{"compound": "BaCuPd2O4", "space_group": "Ama2", "method": "DFT (PBEsol)", "density of states within about 0.4 eV of the Fermi energy [states/eV per atom]": 0.494, "energy of mixing ΔE_mix (reference states: BaCu3O4 and BaPd3O4, both in space group Pm-3n) [meV per atom]": -14.74}
{"compound": "HfZr3P4", "space_group": "Pm-3m", "system": "Sb substituting for P (next to 2 Hf and 4 Zr), 1 in 16", "method": "hybrid DFT (HSE06)", "density of states within about 0.4 eV of the Fermi energy [states/eV per atom]": 0.370}
{"compound": "rhombohedral Sr3MgAl8", "space_group": "R3m", "method": "DFT (PBEsol)", "remark": "doubtful", "density of states within about 0.4 eV of the Fermi energy [states/eV per atom]": 0.551}
{"compound": "orthorhombic CoNi3Ge2Si2", "space_group": "Amm2", "system": "Al_Co, substituted fraction x = 1/4", "method": "hybrid DFT (HSE06)", "density of states within about 0.4 eV of the Fermi energy [states/eV per atom]": 0.237}